Calculations on C30H40FeN2S6 [P-1] with r²SCAN+rVV10 yield an electron effective mass mn* (density of states) of 13 m₀, a NC (300 K) of 1.2e+21 cm^-3, an energy offset of the next same-spin conduction band of 1.40 eV, an opposite-spin CB edge relative to the overall CB minimum of 0.03 eV, a hole effective mass of 22 m₀ and a hole DOS effective mass of 7.0 m₀.
Calculations on Cs4SrMg3F12 [R-3m] with DFT (r2SCAN) yield an electron effective mass mn* (density of states) of 0.46 m₀, a NC (300 K) of 7.8e+18 cm^-3, a splitting between the lowest and second-lowest conduction bands of 1.32 eV, a hole effective mass of 41 m₀, a hole DOS effective mass of 17 m₀ and an effective DOS Nv (T = 300 K) of 1.7e+21 cm^-3.
Calculations on Ca2ZnIrO6 [C2/m] with DFT (r2SCAN) yield an electron effective mass mn* (density of states) of 4.4 m₀, a NC (300 K) of 2.3e+20 cm^-3, an energy offset of the next same-spin conduction band of 0.08 eV, a hole effective mass of 1.6 m₀, a hole DOS effective mass of 1.6 m₀ and an effective DOS Nv (T = 300 K) of 4.9e+19 cm^-3.
Calculations on C18H22N4O8 [P-1] with r²SCAN+rVV10 yield an electron effective mass mn* (density of states) of 6.0 m₀, a NC (300 K) of 3.7e+20 cm^-3, a splitting between the lowest and second-lowest conduction bands of 0.84 eV, a hole effective mass of 7.4 m₀, a hole DOS effective mass of 9.6 m₀ and an effective DOS Nv (T = 300 K) of 7.5e+20 cm^-3.
Calculations on AsPSe3 [Ima2] with r²SCAN+rVV10 yield an electron effective mass mn* (density of states) of 2.4 m₀, a NC (300 K) of 9.4e+19 cm^-3, a splitting between the lowest and second-lowest conduction bands of 0.28 eV, a hole effective mass of 1.5 m₀, a hole DOS effective mass of 4.2 m₀ and an effective DOS Nv (T = 300 K) of 2.1e+20 cm^-3.
With DFT (r2SCAN), we obtain for MnV4S8 [F-43m] an electron effective mass mn* (density of states) of 1.5 m₀, a NC (300 K) of 4.5e+19 cm^-3, an energy offset of the next same-spin conduction band of 0.00 eV, an opposite-spin CB edge relative to the overall CB minimum of 0.10 eV, a hole effective mass of 2.6 m₀ and a hole DOS effective mass of 3.3 m₀.
With DFT (r2SCAN), we obtain for Cu10Zn2Sb4S13 [I-42m] an electron effective mass mn* (density of states) of 1.1 m₀, a NC (300 K) of 2.8e+19 cm^-3, a splitting between the lowest and second-lowest conduction bands of 0.68 eV, a hole effective mass of 2.1 m₀, a hole DOS effective mass of 4.4 m₀ and an effective DOS Nv (T = 300 K) of 2.3e+20 cm^-3.
With DFT (r2SCAN), we obtain for HgZn(SCN)4 [I-4] an electron effective mass mn* (density of states) of 2.4 m₀, a NC (300 K) of 9.1e+19 cm^-3, a splitting between the lowest and second-lowest conduction bands of 1.70 eV, a hole effective mass of 6.5 m₀, a hole DOS effective mass of 9.4 m₀ and an effective DOS Nv (T = 300 K) of 7.2e+20 cm^-3.
Calculations on CsAgTiF6 [P312] with DFT (r2SCAN) yield an electron effective mass mn* (density of states) of 14 m₀, a NC (300 K) of 1.3e+21 cm^-3, a splitting between the lowest and second-lowest conduction bands of 0.05 eV, a hole effective mass of 32 m₀, a hole DOS effective mass of 30 m₀ and an effective DOS Nv (T = 300 K) of 4.1e+21 cm^-3.
With r²SCAN+rVV10, we obtain for RbAuSe2 [Cmcm] an electron effective mass mn* (density of states) of 1.1 m₀, a NC (300 K) of 2.9e+19 cm^-3, a splitting between the lowest and second-lowest conduction bands of 0.00 eV, a hole effective mass of 1.5 m₀, a hole DOS effective mass of 3.6 m₀ and an effective DOS Nv (T = 300 K) of 1.7e+20 cm^-3.
Calculations on CaAgInF6 [P42nm] with DFT (r2SCAN) yield an electron effective mass mn* (density of states) of 0.56 m₀, a NC (300 K) of 1e+19 cm^-3, a splitting between the lowest and second-lowest conduction bands of 1.22 eV, a hole effective mass of 5.1 m₀, a hole DOS effective mass of 22 m₀ and an effective DOS Nv (T = 300 K) of 2.7e+21 cm^-3.
Calculations on Ba3AsOCl [P21/m] with r²SCAN+rVV10 yield an electron effective mass mn* (density of states) of 1.1 m₀, a NC (300 K) of 2.9e+19 cm^-3, a splitting between the lowest and second-lowest conduction bands of 0.18 eV, a hole effective mass of 2.0 m₀, a hole DOS effective mass of 4.1 m₀ and an effective DOS Nv (T = 300 K) of 2.1e+20 cm^-3.